Calculated properties

Crystal; Symmetry; Method; Remark; Highest Γ-point phonon frequency [cm^-1]
cubic Sr3PBr3; I4_132; r²SCAN+rVV10; without LO-TO splitting; 257
HgIn2Te2; P21/m; r²SCAN+rVV10; without LO-TO splitting; 125
Ca3SeF3; R-3; r2SCAN; without LO-TO splitting; 314
hexagonal Ag2HfF6; P-62m; r2SCAN; without LO-TO splitting; 510
MnNiP; P-62m; r2SCAN; without LO-TO splitting; 379
Cs2Ni3S4; Fmmm; r2SCAN; without LO-TO splitting; 375
orthorhombic HgZnO2; Pna2_1; r2SCAN; without LO-TO splitting; 654
tetragonal indium monotelluride; -; r²SCAN+rVV10; "has imaginary modes; without LO-TO splitting"; 189